compound & system & functional & remark & result \\
\hline
a-InGaZnO$_4$ model prepared by cooling at 270 K/ps & Zn atom (bonded to 5 O; to 4 O without the defect; 2.60 Å from the defect) at interstitial H (charge -1; as a hydroxyl; nearest metals Ga at 2.5 Å, Zn at 2.6 Å, Ga at 2.6 Å, In at 2.8 Å and Ga at 3.0 Å) & LAK on r2SCAN geometries & such values missed their lab check; a learned potential made the glass; metals trap two of the electrons, and in HSE06 such forms are almost never as stable as charge +1; includes a lasting rearrangement of the glass & zinc-67 quadrupolar coupling C_Q -33.7 MHz \\
amorphous In-Ga-Zn oxide (In:Ga:Zn = 2:1:1) & Zn atom (bonded to 4 O; 3.15 Å from the defect) at an O vacancy holding two H (charge 0; as two H on metals; the missing O was bonded to 4 In; nearest metals In at 1.9 Å, In at 2.4 Å, In at 2.6 Å, In at 3.5 Å and In at 3.6 Å) & LAK on r2SCAN geometries & such values missed their lab check; a learned potential made the glass; includes a lasting rearrangement of the glass & zinc-67 quadrupolar coupling C_Q 23.6 MHz \\
amorphous multicomponent oxide with In, Ga and Zn cations in a mole ratio of 1:1:2 & Zn atom (bonded to 4 O at 1.92 to 2.15 Å), defect-free quenched configuration #6 & HSE06 on r2SCAN geometries & such values missed their lab check; a learned potential made the glass & zinc-67 quadrupolar coupling C_Q -23.9 MHz \\
amorphous multicomponent oxide with In, Ga and Zn cations in a mole ratio of 5:1:6 & Zn atom (bonded to 4 O; 3.32 Å from the defect) at an O vacancy holding one H (charge -1; as H on metal; the missing O was bonded to 1 In and 3 Zn; nearest metals Zn at 1.6 Å, Zn at 1.8 Å, In at 2.0 Å, Zn at 2.2 Å and Zn at 3.1 Å) & r2SCAN meta-GGA & such values missed their lab check; a learned potential made the glass; it may ionize in a larger cell; metals trap two of the electrons, and in HSE06 such forms are almost never as stable as charge +1 & zinc-67 quadrupolar coupling C_Q 25.1 MHz; quadrupole asymmetry parameter η 0.51 \\
amorphous In-Ga-Zn oxide (In:Ga:Zn = 2:1:2) & Zn atom (bonded to 4 O; 3.75 Å from the defect) at an O vacancy (charge 0; the missing O was bonded to 1 In, 1 Ga and 1 Zn; nearest metals Zn at 1.7 Å, In at 1.8 Å, Ga at 2.4 Å, Zn at 2.9 Å and In at 3.2 Å) & r2SCAN meta-GGA & such values missed their lab check; a learned potential made the glass & zinc-67 quadrupolar coupling C_Q -17.2 MHz; quadrupole asymmetry parameter η 0.62 \\
amorphous In-Zn oxide (In:Zn = 1:1) & Zn atom (bonded to 4 O; 2.40 Å from the defect) at an O vacancy (charge 0; the missing O was bonded to 1 In and 3 Zn; nearest metals In at 1.5 Å, Zn at 1.7 Å, Zn at 2.4 Å, Zn at 2.4 Å and In at 3.4 Å) & HSE06 on r2SCAN geometries & such values missed their lab check; a learned potential made the glass & zinc-67 quadrupolar coupling C_Q -16.1 MHz \\
amorphous In-Ga-Zn oxide (In:Ga:Zn = 2:1:3) & Zn atom (bonded to 4 O; 3.70 Å from the defect) at an O vacancy holding one H (charge -1; as H on metal; the missing O was bonded to 1 In, 1 Ga and 2 Zn; nearest metals In at 1.9 Å, Ga at 1.9 Å, Zn at 2.4 Å, Zn at 2.4 Å and Zn at 3.4 Å) & r2SCAN meta-GGA & such values missed their lab check; a learned potential made the glass; it may ionize in a larger cell; metals trap two of the electrons, and in HSE06 such forms are almost never as stable as charge +1 & zinc-67 quadrupolar coupling C_Q -20.8 MHz; quadrupole asymmetry parameter η 0.71 \\
amorphous multicomponent oxide with In, Ga and Zn cations in a mole ratio of 1:2:1 & Zn atom (bonded to 4 O; to 5 O without the defect; 2.38 Å from the defect) at an O vacancy holding one H (charge +1; as H on metal; the missing O was bonded to 1 In, 2 Ga and 1 Zn; nearest metals Ga at 1.8 Å, Ga at 2.1 Å, In at 2.2 Å, Zn at 2.4 Å and Zn at 3.6 Å) & LAK on r2SCAN geometries & such values missed their lab check; a learned potential made the glass & zinc-67 quadrupolar coupling C_Q 25.6 MHz \\
Ga-Zn-O in the amorphous phase (Ga:Zn at. ratio 1:1) & Zn atom (bonded to 4 O at 1.88 to 2.13 Å), defect-free quenched configuration #1 & LAK on r2SCAN geometries & such values missed their lab check; a learned potential made the glass & zinc-67 quadrupolar coupling C_Q 25.9 MHz \\
amorphous multicomponent oxide with In, Ga and Zn cations in a mole ratio of 1:3:2 & Zn atom (neighbours O at 1.92, 1.97 and 2.31 Å; H at 1.57 Å; nearest metal Zn at 2.93 Å; 1.57 Å from the defect) at an O vacancy holding one H (charge -1; as H on metal; the missing O was bonded to 1 In, 1 Ga and 1 Zn; nearest metals Zn at 1.8 Å, In at 2.3 Å, Ga at 2.8 Å, Zn at 3.2 Å and Ga at 3.5 Å) & HSE06 on r2SCAN geometries & such values missed their lab check; a learned potential made the glass; metals trap two of the electrons, and in HSE06 such forms are almost never as stable as charge +1; includes a lasting rearrangement of the glass & zinc-67 quadrupolar coupling C_Q 40.5 MHz; quadrupole asymmetry parameter η 0.65 \\
amorphous In-Ga-Zn oxide (In:Ga:Zn = 5:1:3) & Zn atom (bonded to 4 O; 3.66 Å from the defect) at interstitial H (charge +1; as a hydroxyl; nearest metals In at 2.3 Å, In at 2.5 Å, In at 2.6 Å, Ga at 2.6 Å and In at 3.2 Å) & HSE06 on r2SCAN geometries & such values missed their lab check; a learned potential made the glass & zinc-67 quadrupolar coupling C_Q -25.5 MHz \\
amorphous multicomponent oxide with In, Ga and Zn cations in a mole ratio of 1:3:6 & Zn atom (bonded to 5 O at 1.93 to 2.43 Å), defect-free quenched configuration #3 & LAK on r2SCAN geometries & such values missed their lab check; a learned potential made the glass & zinc-67 quadrupolar coupling C_Q -24.1 MHz \\